First-principles data

## Na$_3$SbO$_3$ (I$\bar{4}$3m)
DFT (PBEsol) results
a-axis length: 9.507 Å

## WSeTe (P63mc)
DFT-LDA results
hole conductivity effective mass (directional harmonic mean): 1.012 m₀

## SrCu$_2$Sb$_2$ (P4/nmm), neutral Sb vacancy (5-fold site), 30-atom cell, from the pure elements
DFT (PBEsol) results
formation enthalpy: 2.69 eV

## BaSeS$_3$ (P2$_1$/m), (001) surface plane, 6.8 Å film
PBE0@PBE results
electron affinity χ: 2.99 eV

## TaNb$_2$P$_3$ (Cc)
DFT (PBEsol) results
atomic volume: 15.5 Å³ per atom

## ZnSiSe$_3$ (R3c)
MACE-MPA-0 (machine-learned potential) results
ΔH$_f$: -0.24 eV per atom

## CdSiAs2 (R3m), (11-20) surface, 6.2 Å film
PET-OMat-S (machine-learned potential) results
surface energy σ: 0.26 J m-2

## HfNiGeSi (P21/m), (010) surface, 3.7 Å film
DFT (r2SCAN) results
density of states N(E) averaged over approximately E$_F$ ± 0.2 eV: 0.695 states/eV per atom

## In3As2Sb (P3m1), neutral As vacancy (site 2 of 4), 36-atom cell
DFT (PBEsol) results
calculated gap between the highest occupied and lowest unoccupied levels: 0.000 eV

## Si$_5$GeN$_8$ (Pm), neutral N vacancy (site 6 of 8), 28-atom cell
DFT (r2SCAN) results
remark: doubtful
total spin magnetic moment of the cell: 0.333 μB
largest local magnetic moment (spin contribution): 0.055 μB

## GeSi$_2$N$_4$ (P2$_1$/m), (010) surface plane, 4.4 Å film
DFT-LDA results
ionisation energy: 6.15 eV

## Na$_2$Au (I4/mcm), W substitutional on Na, 1 in 16
DFT-LDA results
ΔE$_{sub}$: 4.22 eV